Ag2Cu2TeO6, (010) film, roughly 9 angstroms thick, using the ordered phase's crystallographic axes, outermost copper atoms replaced by zinc
functional: r2SCAN meta-GGA
E_vac − E_CBM: 4.1 eV

Pt2AgZn2, (100) film, about 7 Å thick (on the ordered crystal's own axes)
functional: DFT (PBEsol)
lattice parameter along the a axis: 2.823 angstrom
length of lattice vector b: 7.339 angstrom
mean NN distance: 2.584 angstrom
thickness between the outermost atoms: 5.846 angstrom

Cs2ThCl6 (Fm-3m), (111) slab, d_slab = 12.3 Å
functional: r2SCAN meta-GGA
theoretical bandgap: 5.4 eV

LaYRhCu (F-43m), (110) slab, d_slab = 9.9 Å
functional: DFT (PBEsol)
remark: doubtful
DOS within ~0.2 eV of EF: 0.874 states/eV per atom

Ra2ScCuO4 (P4/mmm)
functional: HSE06 hybrid DFT
theoretical largest gap near EF: 3.664 eV
theoretical E_LUMO − E_HOMO: 3.664 eV

ordered Ba0.25Sr0.5Ca0.25S (Cmmm)
functional: HSE06 hybrid DFT
calculated density: 3.609 g/cm3
mean NN distance: 2.973 angstrom
lattice parameter along the a axis: 8.563 angstrom
length of lattice vector b: 12.10 angstrom
unit-cell edge length c: 4.272 angstrom
avg. distance from Sr to its 6 NNs: 3.027 angstrom

Ge2Si (Cm), neutral Ge-on-Si antisite defect (site 1 of 4), 72-atom supercell, Ge-rich conditions
functional: PET-OMat-S (machine-learned potential)
E_form: 0.0 eV

TaGeSb, (100) film, roughly 7 angstroms thick, using the ordered phase's crystallographic axes, outermost tantalum atoms replaced by vanadium
functional: DFT (PBEsol)
mean NN distance: 2.647 angstrom
thickness between the outermost atoms: 5.617 angstrom
shortest interatomic distance between a substituted site and the remainder of the film: 2.496 angstrom

CeSbTe (P4/nmm), (101) surface, 7.8 Å film
functional: DFT (PBEsol)
net magnetic moment μ: 0.3 Bohr magnetons per atom

ordered CaSn0.5Ge0.5Se2 (P2/m), neutral Se monovacancy (next to 3 Ca, 2 Ge and 1 Sn), 32-site supercell, all Δμ = 0 relative to the elemental phases
functional: r2SCAN meta-GGA
E_form: 3.0 eV

V3Cr5 (Cmmm), Nb atom occupying a vanadium lattice site (site 1 of 2), 1 out of 12
functional: PET-OMat-S (machine-learned potential)
substitutional energy: 0.7 eV

Ti2In5 (P4/mbm), Zr atom occupying a Ti lattice site, 1 out of 8
functional: PET-MAD-S 1.6 (machine-learned potential)
substitutional energy: -0.4 eV

AgCu2 (I4/mmm), (110) slab, d_slab = 9.6 Å
functional: r2SCAN meta-GGA
surface energy γ: 1.3 J/m²

Ti6ZnBi (Pm-3)
functional: rev-vdW-DF2
DOS within ~0.4 eV of EF: 1.416 states/eV per atom

Na2Cd2PSb (Cm)
functional: TASK
median of the energy distribution of optical transitions: 4.219 eV

ordered Ge0.25Si0.75 (I-42d), (110) slab, 7.8 Å layer with hydrogen surface passivation
functional: LAK
theoretical bandgap: 1.8 eV